Computed values

With vdW-DF3-opt2, we obtain for a thin film exposing the (110) face of CuMoZr2 (thickness of about 7 Å, with substitution of the outermost Cu by Au) a work function of 4.53 eV. Calculations on InLaSe2TeZn (Pm, no. 6) with PBEsol yield a mean electron mass of 0.25 m_e. With optB88-vdW, we obtain for tungsten replacing iridium (WIr) in IrNb3 (Pm-3n, no. 223) (site fraction 1/8) a density of states within about 0.4 eV of the Fermi level of 0.800 states/eV per atom. Calculations on the (101) BMo4Si surface (P4/mcc, no. 124) (3.7 Å thin film) with r²SCAN+SOC yield a work function of 4.05 eV.